DFT results

MACE-MPA-0 (machine-learned potential) gives Ni<sub>4</sub>S<sub>5</sub>Sb<sub>3</sub> (R3) an elastic constant C44 of 53.94 GPa, a Poisson's ratio (Hill average) of 0.289, a longitudinal speed of sound in a polycrystal of 4.981 km/s, a transverse speed of sound in a polycrystal of 2.715 km/s and an elastic Debye temperature of 350.1 K.
MACE-MPA-0 (machine-learned potential) gives AsMnPTi (P3m1) an elastic constant C44 of 111.2 GPa, a Poisson's ratio (Hill average) of 0.162, a longitudinal speed of sound in a polycrystal of 4.911 km/s, a transverse speed of sound in a polycrystal of 3.119 km/s and an elastic Debye temperature of 409.3 K.
PBEsol predicts that LiMg (Pm-3m) (on the lattice of MgAg) has an elastic constant C44 of 35.54 GPa, a Poisson's ratio (Hill average) of 0.261, a longitudinal speed of sound in a polycrystal of 6.908 km/s, a transverse speed of sound in a polycrystal of 3.928 km/s and an elastic Debye temperature of 498.7 K.
PET-OMat-S (machine-learned potential) gives CFe<sub>2</sub>O (R-3m) an elastic constant C44 of 10.89 GPa, a Poisson's ratio (Hill average) of 0.420, a longitudinal speed of sound in a polycrystal of 4.756 km/s, a transverse speed of sound in a polycrystal of 1.766 km/s and an elastic Debye temperature of 274.5 K.
MACE-MPA-0 (machine-learned potential) gives BiHf<sub>2</sub>KO<sub>6</sub> (P4/mmm) an elastic constant C44 of 39.87 GPa, a Poisson's ratio (Hill average) of 0.328, a longitudinal speed of sound in a polycrystal of 5.532 km/s, a transverse speed of sound in a polycrystal of 2.797 km/s and an elastic Debye temperature of 386.7 K.
PET-OMat-S (machine-learned potential) gives CoFe<sub>5</sub>Se<sub>6</sub> (P-3m1) an elastic constant C44 of 18.33 GPa, a Poisson's ratio (Hill average) of 0.406, a longitudinal speed of sound in a polycrystal of 4.101 km/s, a transverse speed of sound in a polycrystal of 1.634 km/s and an elastic Debye temperature of 216.8 K.
PET-OMAD-S (machine-learned potential) gives GeSSe<sub>2</sub>Sn<sub>2</sub> (P3m1) an elastic constant C44 of 29.62 GPa, a Poisson's ratio (Hill average) of 0.301, a longitudinal speed of sound in a polycrystal of 3.469 km/s, a transverse speed of sound in a polycrystal of 1.851 km/s and an elastic Debye temperature of 213.7 K.
MACE-MPA-0 (machine-learned potential) predicts that HfN<sub>2</sub>Zr (P4/nmm) has an elastic constant C44 of 103.5 GPa, a Poisson's ratio (Hill average) of 0.292, a longitudinal speed of sound in a polycrystal of 6.478 km/s, a transverse speed of sound in a polycrystal of 3.512 km/s and an elastic Debye temperature of 510.2 K.
PBEsol gives CuAu-ordered AsGa<sub>2</sub>Sb (remark: doubtful) an elastic constant C44 of 41.40 GPa, a Poisson's ratio (Hill average) of 0.278, a Vickers hardness (empirical estimate) of 4.757 GPa, a longitudinal speed of sound in a polycrystal of 4.345 km/s, a transverse speed of sound in a polycrystal of 2.411 km/s and an elastic Debye temperature of 270.8 K.
PET-MAD-S 1.6 (machine-learned potential) gives Al<sub>2</sub>Ga<sub>3</sub>N<sub>6</sub>Sc (P3m1) an elastic constant C44 of 56.92 GPa.
PET-OMat-S (machine-learned potential) predicts that Cu<sub>4</sub>Ru (R-3m) has an elastic constant C44 of 55.62 GPa, a Poisson's ratio (Hill average) of 0.326, a longitudinal speed of sound in a polycrystal of 5.118 km/s, a transverse speed of sound in a polycrystal of 2.599 km/s and an elastic Debye temperature of 374.9 K.
PET-MAD-S 1.6 (machine-learned potential) predicts that Ag2AlGaS4 (I-4) has an elastic constant C44 of 26.61 GPa, a Poisson's ratio (Hill average) of 0.353, a longitudinal speed of sound in a polycrystal of 4.586 km/s, a transverse speed of sound in a polycrystal of 2.188 km/s and an elastic Debye temperature of 263.8 K.
PET-MAD-S 1.6 (machine-learned potential) gives Al<sub>2</sub>InN<sub>6</sub>Sc<sub>3</sub> (P3m1) an elastic constant C44 of 60.20 GPa, a Poisson's ratio (Hill average) of 0.331, a longitudinal speed of sound in a polycrystal of 7.697 km/s, a transverse speed of sound in a polycrystal of 3.868 km/s and an elastic Debye temperature of 546.4 K.
MACE-MPA-0 (machine-learned potential) predicts that Ga<sub>2</sub>InLuO<sub>6</sub> (P-3m1) (on the lattice of ScInGa2O6) has an elastic constant C44 of 102.7 GPa, a Poisson's ratio (Hill average) of 0.322, a longitudinal speed of sound in a polycrystal of 6.247 km/s, a transverse speed of sound in a polycrystal of 3.204 km/s and an elastic Debye temperature of 470.8 K.
PET-OMat-S+D3(BJ) (machine-learned potential) predicts that Al2PAs (R3m) has an elastic constant C44 of 37.36 GPa, a Poisson's ratio (Hill average) of 0.274, a Vickers hardness (empirical estimate) of 6.471 GPa, a longitudinal speed of sound in a polycrystal of 6.673 km/s, a transverse speed of sound in a polycrystal of 3.723 km/s and an elastic Debye temperature of 444.1 K.
PET-OMat-S (machine-learned potential) predicts that Bi<sub>2</sub>SbTe<sub>3</sub> (P-3m1) has an elastic constant C44 of 34.70 GPa.